Relaxed structures from a DFT study of F on O's site next to N on O's site in Al2O3 (C2/m); on the O site with 3 Al at a mean 1.83 Å and the O site with 3 Al at a mean 1.79 Å

They can include metastable forms, forms that only their symmetry keeps from distorting, and reference structures, such as a clean host or a free molecule. Many lattices were held, and may come from another functional. Learned potentials proposed many of the starting structures, and made any amorphous part.

A supercell with the defect (76 Al, 1 F, 1 N and 112 O atoms, charge +1, net moment 1 μB), relaxed in HSE06:
190
Lattice="1.3533 11.64 -5.4554 -10.4556 5.82 -5.4297 3.1978 7.275 10.8979" pbc="T T T"
Al -8.431 17.438 -9.274
O -8.055 11.632 -7.561
O -8.043 14.545 -7.565
O -8.03 17.456 -7.566
Al -5.22 13.094 -7.052
Al -5.227 16.008 -7.054
O -4.283 11.639 -6.769
O -4.287 14.553 -6.764
Al -2.461 14.517 -6.48
Al -8.334 10.181 -6.419
Al -8.342 13.094 -6.429
Al -8.342 16.005 -6.43
O -6.507 10.185 -5.804
O -0.605 11.632 -5.822
O -6.509 13.099 -5.806
O -6.515 16.003 -5.803
O -6.514 18.917 -5.8
O -8.481 8.717 -5.073
O -2.591 10.18 -5.085
O -8.483 11.655 -5.07
O -2.594 13.09 -5.092
O -8.505 14.55 -5.064
O -2.582 16.027 -5.049
Al -0.757 10.169 -4.465
Al -0.758 13.05 -4.459
Al -6.662 5.819 -4.441
Al -6.653 8.728 -4.442
Al -6.653 11.643 -4.442
Al -6.669 14.55 -4.442
Al -6.67 17.463 -4.441
Al -6.666 20.371 -4.441
O -4.815 8.729 -4.114
O 1.083 10.171 -4.134
O -4.816 11.643 -4.122
O 1.084 13.069 -4.133
O -4.822 14.548 -4.122
O -4.825 17.465 -4.119
Al -3.882 7.273 -3.825
Al -3.882 10.187 -3.838
Al -3.88 13.096 -3.835
Al -3.908 16.005 -3.823
O -6.975 4.365 -3.304
O -6.974 7.276 -3.305
O -1.071 8.721 -3.327
O -6.97 10.186 -3.308
O -1.076 11.622 -3.32
O -6.975 13.095 -3.305
O -1.093 14.537 -3.343
O -6.974 16.007 -3.307
O -6.978 18.918 -3.305
O -6.975 21.826 -3.309
O -3.489 4.367 -2.107
O -3.486 7.276 -2.109
O -3.485 10.195 -2.129
O -3.475 13.104 -2.128
O -3.464 16.02 -2.127
O -3.465 18.906 -2.124
Al -0.674 5.821 -1.593
Al -6.581 7.278 -1.598
Al -0.646 8.737 -1.636
Al -6.566 10.191 -1.601
Al -0.666 11.639 -1.614
Al -6.564 13.101 -1.599
Al -0.681 14.539 -1.634
Al -6.578 16.007 -1.599
Al -6.577 18.916 -1.598
Al -6.568 21.82 -1.602
Al -0.629 17.47 -1.466
O 0.276 16.002 -1.394
O -5.644 5.823 -1.299
O 0.258 7.274 -1.304
O -5.637 8.73 -1.306
O 0.274 10.189 -1.325
O -5.631 11.645 -1.312
O 0.265 13.098 -1.336
O -5.629 14.558 -1.317
O -5.639 17.461 -1.311
O -5.631 20.364 -1.314
O 0.241 4.36 -1.235
Al -3.816 5.827 -0.981
Al -3.806 8.753 -1.006
Al -3.792 11.652 -0.994
Al 2.109 13.09 -0.997
Al -3.79 14.556 -0.988
Al -3.808 17.463 -0.98
Al -3.79 20.369 -0.987
O -1.977 2.874 -0.409
O -1.953 8.75 -0.395
O -7.857 10.189 -0.351
O -1.959 11.646 -0.364
O -1.955 14.561 -0.369
O -1.972 5.834 -0.31
O -7.856 13.1 -0.348
O -1.968 17.46 -0.342
O -3.923 7.267 0.408
O -3.942 10.185 0.371
O 1.954 11.644 0.362
O -3.942 13.102 0.371
O 1.953 14.559 0.355
O -3.948 16.009 0.375
O -3.949 18.912 0.378
O -3.943 21.819 0.374
Al -2.128 4.234 0.865
Al -2.077 7.388 0.888
Al -2.115 10.224 1
Al -8.011 11.64 1.014
Al -2.112 13.106 0.999
Al -2.121 16.003 1.017
Al -2.123 18.921 1.019
N -0.306 4.375 1.324
O -0.292 7.293 1.344
O -6.175 8.735 1.335
O -0.277 10.2 1.32
O -6.17 11.641 1.335
O -0.272 13.103 1.319
O -6.172 14.547 1.335
O -0.267 16.013 1.297
O -6.18 17.456 1.345
O -0.273 18.903 1.306
O -6.177 20.364 1.339
Al 0.704 2.864 1.614
Al 0.712 5.867 1.624
Al -5.251 7.282 1.631
Al 0.663 8.753 1.616
Al -5.236 10.187 1.624
Al 0.666 11.652 1.614
Al -5.233 13.095 1.624
Al 0.665 14.556 1.609
Al -5.241 16.003 1.624
Al 0.675 17.459 1.621
Al -5.244 18.91 1.627
Al -5.235 21.815 1.621
O -2.413 8.733 2.115
O -2.426 11.654 2.139
O -2.421 14.554 2.139
O -2.428 17.46 2.144
O -2.423 20.373 2.139
F -2.469 5.863 2.256
O 1.079 2.902 3.325
O 1.08 5.835 3.333
O 1.07 8.737 3.318
O -4.825 10.18 3.329
O 1.068 11.643 3.321
O -4.829 13.092 3.33
O 1.065 14.55 3.317
O -4.854 16.009 3.334
O 1.07 17.453 3.321
O 1.056 20.352 3.301
Al -2.03 8.745 3.831
Al -2.021 11.647 3.847
Al -2.014 14.549 3.847
Al -2.017 17.458 3.849
O -1.08 7.29 4.112
O -1.087 10.188 4.126
O -6.983 11.632 4.142
O -1.082 13.095 4.136
O -6.982 14.537 4.147
O -1.08 16.004 4.131
Al 0.783 4.362 4.452
Al 0.778 7.289 4.462
Al 0.758 10.191 4.457
Al -5.141 11.637 4.466
Al 0.757 13.096 4.457
Al -5.137 14.542 4.467
Al 0.761 15.999 4.457
Al 0.755 18.903 4.451
O -3.309 8.724 5.091
O 2.591 10.185 5.082
O -3.31 11.637 5.096
O 2.591 13.093 5.087
O -3.306 14.547 5.093
O 2.594 15.998 5.076
O 0.598 5.821 5.809
O 0.605 8.727 5.813
O 0.604 11.637 5.824
O -5.295 13.089 5.831
O 0.607 14.544 5.823
Al 2.444 8.728 6.441
Al 2.436 11.638 6.442
Al 2.439 14.54 6.442
Al -3.465 10.189 6.455
O -1.622 10.185 6.782
O -1.621 13.094 6.79
Al -0.695 8.723 7.05
Al -0.687 11.64 7.074
O 2.128 7.273 7.577
O 2.136 10.184 7.579
O 2.13 13.085 7.598
Al 2.536 7.264 9.283
Al 2.549 10.166 9.274
